Computed values

[r²SCAN+rVV10] SnAg2Se2S (Cmc21): bulk over shear modulus = 4.31, longitudinal sound speed = 3.34 km/s, transverse sound speed = 1.41 km/s, mean sound speed = 1.59 km/s, Debye temperature = 160 K, minimum lattice thermal conductivity = 0.39 W/(m K)
[DFT (r2SCAN)] TaRu3Ca2Ba6O18 (Cm): calculated band gap = 1.28 eV
[r²SCAN+rVV10] oxammite ((NH4)2C2O4·H2O): mean Bader charge (C) = 1.73 e, mean Bader charge (H) = 0.54 e, mean Bader charge (O) = -1.27 e, mean Bader charge (N) = -1.24 e
[DFT (r2SCAN)] ZnIrRh6 (C2/m): interband ε2 (0.5 eV) = 238, interband ε2 (0.75 eV) = 160, interband ε2 (1 eV) = 123, interband ε2 (1.25 eV) = 88, interband ε2 (1.5 eV) = 64, interband ε2 (2 eV) = 32